Calculated properties

[SevenNet-0 (machine-learned potential)] tetragonal Mn2Co4PbSb (space group P4/mmm, #123): enthalpy of mixing ΔH_mix from the Fm-3m end members MnCo2Pb and MnCo2Sb = 2.253 meV/atom